Simulation summary

Within PBEsol+U, CaV2O6 [No. 12] is found to have a calculated band gap of 3.0 eV.
Within PET-OMat-S (machine-learned potential), Ba6SnPb2Ge3 [No. 5] is found to have a bulk modulus of 26 GPa.